Computed values

* reaction Ru(dmbd)(CO)3* → Ru(CH3C(CH2)C(CH2)CH2)(CO)3* + H* on Al-terminated RuAl(100) precovered with 1.9 CH3CH(CH2)CH3 per nm², 1.61 nm² cell, dmbd: 2,3-dimethylbutadiene: RPBE//rev-vdW-DF2 (remark: DFT didn't follow the whole path; it binds differently on the clean surface) ETS(covered) − ETS(clean), both relative to the gas phase 1.09 eV
* reaction O2* → 2 O* on Ru(10-15) precovered with 0.6 cymene per nm², 1.69 nm² cell, cymene: p-cymene: RPBE//rev-vdW-DF2 (remark: the search may have missed a lower arrangement of the layer; the clean surface's value is doubtful; the clean surface's cell may differ in width) ETS(covered) − ETS(clean), both relative to the gas phase 0.16 eV
* reaction N2H4* → 2 NH2* on Rh(111) precovered with 1.9 (MeCp) per nm², lateral cell area: 1.57 nm²: rev-vdW-DF2 (remark: this method missed its lab check on clean surfaces' barriers; the clean surface's cell may differ in width) ETS(covered) − ETS(clean), both relative to the gas phase 0.41 eV
* AlI3* → AlI2* + I* over Al-terminated Al3Ta(110) in the presence of 8.6 CH3O per nm², lateral cell area: 1.4 nm²: rev-vdW-DF2 (remark: this method missed its lab check on clean surfaces' barriers; the layer has a lower arrangement that the search missed; the surface itself rearranges; only an estimate, as no saddle converged; it binds differently on the clean surface) ETS(covered) − ETS(clean), both relative to the gas phase 2.59 eV
* reaction Co(iPr-amd)2* → Co(CH3CH(CH2)NC(CH3)NCH(CH3)CH3)(iPr-amd)* + H* on Co/Si-terminated CoSi(100) precovered with 5.1 Cl per nm², 1.56 nm² cell, iPr-amd: N,N'-diisopropylacetamidinate: r2SCAN+rVV10//rev-vdW-DF2 (remark: the same calculation in rev-vdW-DF2 missed its lab check on clean surfaces' barriers; the surface itself rearranges; the energy of spin polarization is rev-vdW-DF2's; the layer rearranges into a higher form than its reference, and a lower one may exist; the clean surface was searched harder than the layer; the slab's lower magnetic state isn't used; may be off by tenths of an eV, from the treatment of spin; may be bound too weakly, as this method favours another spin; it binds differently on the clean surface) ETS(covered) − ETS(clean), both relative to the gas phase 3.66 eV
* the reaction Al(CH3)2Cl* → Al(CH3)Cl* + CH3* on Al/Ir-terminated IrAl(110) precovered with 15.6 Ir per nm², 1.02 nm² cell: optB88-vdW//rev-vdW-DF2 (remark: the same calculation in rev-vdW-DF2 missed its lab check on clean surfaces' barriers; the clean surface's value is doubtful; further bonds break past the saddle) ETS(covered) − ETS(clean), both relative to the gas phase -0.56 eV
* reaction dmap* → CH3N(CH3)CH2C(CH3)O* + H* on Al/Ni-terminated NiAl(110) precovered with 2.4 dmap per nm², 1.64 nm² cell, dmap: 1-dimethylamino-2-propoxide: rev-vdW-DF2 (remark: this method missed its lab check on clean surfaces' barriers; the layer has a lower arrangement that the search missed; the layer rearranges into a higher form than its reference, and a lower one may exist; it binds differently on the clean surface; the clean surface's cell may differ in width) ETS(covered) − ETS(clean), both relative to the gas phase 1.00 eV
* MoOCl4* → MoCl4* + O* on Mo(321) precovered with 5.4 Si/nm², lateral cell area: 1.11 nm²: r2SCAN+rVV10//rev-vdW-DF2 (remark: the same calculation in rev-vdW-DF2 missed its lab check on clean surfaces' barriers; the barrier may be too high, as the path starts above the reactants' lowest state; the clean surface's value is doubtful; further bonds break past the saddle) ETS(covered) − ETS(clean), both relative to the gas phase 3.01 eV
* N(CH3)2 ligand dissociation Ti(N(CH3)2)4* → Ti(N(CH3)2)3* + N(CH3)2* on the Si-terminated (111) surface of C54 TiSi2 at an I precoverage of 5.5 nm⁻², lateral cell area: 1.82 nm²: r2SCAN+rVV10//rev-vdW-DF2 (remark: the same calculation in rev-vdW-DF2 missed its lab check on clean surfaces' barriers; the barrier may be too high, as the path starts above the reactants' lowest state; the layer rearranges into a higher form than its reference, and a lower one may exist; the clean surface was searched harder than the layer; it binds differently on the clean surface) ETS(covered) − ETS(clean), both relative to the gas phase 1.10 eV
* SiH2Cl2* → SiHCl2* + H* on Co-precovered, Si-terminated CoSi2(111) (5.4 Co/nm²), lateral cell area: 1.12 nm²: RPBE//rev-vdW-DF2 (remark: it binds differently on the clean surface; the clean surface's value is doubtful) ETS(covered) − ETS(clean), both relative to the gas phase -1.94 eV
* O2* → 2 O* over hfac-covered Ir(211) at an hfac density of 1.6 nm⁻², 1.82 nm² cell, hfac: hexafluoroacetylacetonate: optB88-vdW//rev-vdW-DF2 (remark: the same calculation in rev-vdW-DF2 missed its lab check on clean surfaces' barriers; the clean surface's value is doubtful; the clean surface's cell may differ in width) ETS(covered) − ETS(clean), both relative to the gas phase -0.15 eV
* *SiH3CH3 decomposition to *CH3 + *SiH3 over the Si-terminated (10-12) facet of NbSi2 already covered by 6.5 Br adatoms per nm², lateral cell area: 1.53 nm²: r2SCAN+rVV10//rev-vdW-DF2 (remark: the same calculation in rev-vdW-DF2 missed its lab check on clean surfaces' barriers; the surface itself rearranges; the layer rearranges into a higher form than its reference, and a lower one may exist; the clean surface was searched harder than the layer; it binds differently on the clean surface) ETS(covered) − ETS(clean), both relative to the gas phase 1.18 eV
* dissociation of adsorbed MoCl5 into MoCl4* and Cl* on Si-terminated MoSi2(112) (tetragonal phase) bearing 6.5 CH3 per nm², lateral cell area: 1.24 nm²: optB88-vdW//rev-vdW-DF2 (remark: the same calculation in rev-vdW-DF2 missed its lab check on clean surfaces' barriers; the layer has a lower arrangement that the search missed; the surface itself rearranges; may include a further rebuilding of the surface; it binds differently on the clean surface) ETS(covered) − ETS(clean), both relative to the gas phase 2.49 eV
* the reaction SiH3CH3* → CH3* + SiH3* on Si-terminated MnP-type RhSi(011) (axes b < a < c) precovered with 8.8 Cl per nm², 1.58 nm² cell: RPBE//rev-vdW-DF2 (remark: the saddle has no imaginary mode on a rigid slab; it binds differently on the clean surface) ETS(covered) − ETS(clean), both relative to the gas phase 0.08 eV
* reaction Al(CH3)2Cl* → Al(CH3)Cl* + CH3* on Al-terminated θ-CuAl2(001) precovered with 1.1 iPr-amd per nm², 1.83 nm² cell, iPr-amd: N,N'-diisopropylacetamidinate: rev-vdW-DF2 (remark: this method missed its lab check on clean surfaces' barriers; the clean surface's cell may differ in width) ETS(covered) − ETS(clean), both relative to the gas phase 0.10 eV
* reaction Co(CH3N(CH2)CH2CH2N(CH3)CH3)* → Co* + CH3N(CH2)CH2CH2N(CH3)CH3* on Al/Co-terminated CoAl(110) precovered with 2.2 I per nm², lateral cell area: 0.91 nm²: rev-vdW-DF2 (remark: this method missed its lab check on clean surfaces' barriers; the barrier may be too high, as the path starts above the reactants' lowest state; only an estimate, as no saddle converged; the clean surface's value is doubtful) ETS(covered) − ETS(clean), both relative to the gas phase 0.07 eV
* dissociation of adsorbed SiH2Cl2 into SiH2Cl* and Cl* on the Ni/Si-terminated (111) surface of NiSi at a Cl precoverage of 6.9 nm⁻², lateral cell area: 1.16 nm²: optB88-vdW//rev-vdW-DF2 (remark: the same calculation in rev-vdW-DF2 missed its lab check on clean surfaces' barriers; the clean surface's value is doubtful; it binds differently on the clean surface) ETS(covered) − ETS(clean), both relative to the gas phase 1.02 eV
* surface reaction SiH2Cl2* → SiH2Cl* + Cl* over Si-terminated TaSi2(10-12) with a preadsorbed Cl density of 9.2 per nm², lateral cell area: 1.53 nm²: optB88-vdW//rev-vdW-DF2 (remark: the same calculation in rev-vdW-DF2 missed its lab check on clean surfaces' barriers; the layer has a lower arrangement that the search missed; the surface itself rearranges; counts from the reactant's rearranged layer; the top may be too high, as its layer is in a higher form than the reactant's; may include a further rebuilding of the surface; the layer is metastable; only an estimate, as no saddle converged; it binds differently on the clean surface) ETS(covered) − ETS(clean), both relative to the gas phase 3.07 eV
* the reaction Sc(Me-amd)3* → Sc(CH3NC(CH3)NCH2)(Me-amd)2* + H* on Al/Sc-terminated Al3Sc(111) precovered with 2.0 Me-amd per nm², 2.03 nm² cell, Me-amd: N,N'-dimethylacetamidinate: optB88-vdW//rev-vdW-DF2 (remark: the same calculation in rev-vdW-DF2 missed its lab check on clean surfaces' barriers; the layer rearranges into a higher form than its reference, and a lower one may exist; it binds differently on the clean surface) ETS(covered) − ETS(clean), both relative to the gas phase 1.66 eV
* reaction Ti(N(CH3)2)2Cl2* → Ti(N(CH3)2)Cl2* + N(CH3)2* on Al-terminated γ-TiAl(110) precovered with 7.3 Cl per nm², lateral cell area: 1.37 nm²: RPBE//rev-vdW-DF2 (remark: the layer has a lower arrangement that the search missed; the surface itself rearranges; counts from the reactant's rearranged layer; the top may be too high, as its layer is in a higher form than the reactant's; the search may have missed a lower arrangement of the layer; may include a further rebuilding of the surface; the layer is metastable; it binds differently on the clean surface) ETS(covered) − ETS(clean), both relative to the gas phase 2.89 eV
* reaction Pt(CH2CHCH2)2* → Pt(CH2CHCH2)(CH2CHCH)* + H* on Si-terminated PtSi(011) (axes b < a < c) precovered with 3.8 N(CH3)2 per nm², lateral cell area: 1.58 nm²: optB88-vdW//rev-vdW-DF2 (remark: the same calculation in rev-vdW-DF2 missed its lab check on clean surfaces' barriers; it binds differently on the clean surface) ETS(covered) − ETS(clean), both relative to the gas phase 2.45 eV
* reaction Ru(CO)4* → Ru(CO)3* + CO* on Ru/Si-terminated CsCl-type RuSi(110) precovered with 3.1 N(CH3)2 per nm², lateral cell area: 0.97 nm²: RPBE//rev-vdW-DF2 (remark: the surface itself rearranges; the clean surface's value is doubtful) ETS(covered) − ETS(clean), both relative to the gas phase 1.20 eV